1. cubic Cs1 Mo1 Na1 O4 [#216], (111) surface plane: r2SCAN+rVV10 (remark: perhaps lowered by a distortion) surface energy per unit area 0.26 J/m²
2. tetragonal La2 O2 Se1 Te2 Zn2 [#119], (001) surface plane, differently terminated: r2SCAN (remark: may be polar) surface energy per unit area 1.48 J/m²
3. tetragonal Co1 Fe3 [#123], (210) surface plane: r2SCAN surface energy per unit area 2.77 J/m²
4. hexagonal Nb2 S3 [#194], (0001) surface plane: r2SCAN surface energy per unit area 0.04 J/m²
5. trigonal Al2 O9 V4 [#165], (01-12) surface plane: r2SCAN surface energy per unit area 1.42 J/m²
6. orthorhombic B2 Ge1 Ni6 [#71], (110) surface plane, without spin polarization: r2SCAN surface energy per unit area 1.90 J/m²
7. rhombohedral Al2 Ir2 La3 O12 Sr1 [#148], (10-14) surface plane: r2SCAN surface energy per unit area 1.55 J/m²
8. orthorhombic As3 Ba4 Cd2 F4 Mg2 Sb1 [#35], (010) surface plane: r2SCAN surface energy per unit area 0.73 J/m²
9. cubic Ba7 O24 Ti8 [#221], (100) surface plane: r2SCAN+rVV10 surface energy per unit area 1.06 J/m²
10. monoclinic Nb2 Re3 Ta1 [#6], (100) surface plane: r2SCAN surface energy per unit area 3.22 J/m²
11. TiPt6Zn [P4/mmm], (112) surface: r2SCAN surface energy per unit area 1.92 J/m²
12. tetragonal Bi1 Cl1 O2 Sr1 [#107], (107) surface plane: r2SCAN+rVV10 surface energy per unit area 0.54 J/m²
13. orthorhombic Be1 Os1 Si1 [#40], (110) surface plane: r2SCAN surface energy per unit area 2.76 J/m²
14. tetragonal Be1 Ga2 Ir3 [#99], (110) surface plane: r2SCAN surface energy per unit area 1.87 J/m²
15. Cd21Se22S [P-1], (011) surface: r2SCAN surface energy per unit area 0.25 J/m²
16. orthorhombic Ba1 Ge1 Y1 [#62], (101) surface plane: r2SCAN surface energy per unit area 0.47 J/m²